DFT results

r2SCAN meta-GGA gives Cu2MgO3 (Pmmn) a Bader partial charge averaged over Cu sites of 1.11 e, a Bader partial charge averaged over Mg sites of 1.76 e and a Bader partial charge averaged over O sites of -1.33 e.

r2SCAN meta-GGA predicts that Zr3NiO (Cmcm) has a modulus of elasticity in shear of 75.0 GPa, a Young's modulus (Y) of 195 GPa, a Poisson's ratio of 0.30, a ρ of 7.21 g/cm3, an inverse volume compressibility of 162 GPa and an AU of 0.23.

r2SCAN meta-GGA gives Ba2Mg3ZnSn4 (P-4m2) an occupation n_5p per Ba atom of 6.0, a DOS-weighted average of E − EF over occupied Ba 5p states of -14.05 eV, an occupation n_3d per Zn atom of 10, a DOS-weighted average of E − EF over occupied Zn 3d states of -7.42 eV, an occupation n_5s per Sn atom of 1.7 and a DOS-weighted average of E − EF over occupied Sn 5s states of -7.29 eV.

r²SCAN+rVV10 predicts that ZnGeF4 (P-1) has an occupation n_3d per Zn atom of 9.9, a VBM-referenced center of mass of the occupied Zn 3d partial DOS of -4.08 eV, an occupation n_4s per Ge atom of 1.7, a VBM-referenced center of mass of the occupied Ge 4s partial DOS of -3.77 eV, an occupation n_4p per Ge atom of 1.0 and a VBM-referenced center of mass of the occupied Ge 4p partial DOS of -3.43 eV.

r2SCAN meta-GGA predicts that Cu6FeTiSe8 (P-42m) has a formation enthalpy of -0.5 eV atom⁻¹.

r²SCAN+rVV10 predicts that ordered ZrI0.5Br2.5 (Amm2) has a magnitude of the I quadrupole coupling constant of 221 MHz and a maximum iodine nuclear quadrupole resonance (NQR) frequency of 59.0 MHz.

r2SCAN meta-GGA predicts that Ti3Mn2Ir (P4/mmm) has a PDOS(EF) of titanium 3d orbitals per eV per atom of Ti of 0.24, a PDOS(EF) of manganese 3d orbitals per eV per atom of Mn of 0.67 and a PDOS(EF) of iridium 5d orbitals per eV per atom of Ir of 0.15.

r2SCAN meta-GGA predicts that Y2MgN (P6_3/mmc) has a B0 of 65 GPa.

r2SCAN meta-GGA predicts that Sr2Ga3 (Fdd2) has a Bader partial charge averaged over Sr sites of 1.29 e and a Bader partial charge averaged over Ga sites of -0.86 e.

r2SCAN meta-GGA predicts that Mg2MnN3 (Cmc2_1) has a magnitude of the Mn quadrupole coupling constant of 21.2 MHz and a maximum manganese nuclear quadrupole resonance (NQR) frequency of 6.27 MHz.

r²SCAN+rVV10 gives NaPrSe2 (R-3m) a modulus of elasticity in shear of 25.8 GPa, a Young's modulus (Y) of 63.7 GPa, a Poisson's ratio of 0.23, a ρ of 4.89 g/cm3, an inverse volume compressibility of 38.8 GPa and an AU of 0.42.

r²SCAN+rVV10 gives La4SnSbO (Cmcm) a tin electric field gradient (Vzz) of 2.81 ×10²¹ V/m², an asymmetry parameter η of the Sn EFG tensor of 0.52, an antimony electric field gradient (Vzz) of -4.89 ×10²¹ V/m², an asymmetry parameter η of the Sb EFG tensor of 0.49, a magnitude of the Sb quadrupole coupling constant of 64.2 MHz and a maximum antimony nuclear quadrupole resonance (NQR) frequency of 18.5 MHz.

r2SCAN meta-GGA gives Mn3FePt12 (P4/mmm) a magnetic moment per atom of 1.2 μB/atom.

r2SCAN meta-GGA gives ordered SrNi2Sb1.5As0.5 (P-4m2) a calculated VBM–CBM gap of 0.0 eV.

r2SCAN meta-GGA predicts that CaY2Mg6 (P6/mmm) has a PDOS(EF) of calcium 3d orbitals per eV per atom of Ca of 0.81 and a PDOS(EF) of yttrium 4d orbitals per eV per atom of Y of 1.62.

r2SCAN meta-GGA gives ordered Hf1.5Ti0.5SnC (P3m1) a modulus of elasticity in shear of 93.5 GPa, a Young's modulus (Y) of 231 GPa, a Poisson's ratio of 0.23, a ρ of 10.5 g/cm3, an inverse volume compressibility of 145 GPa and an AU of 0.07.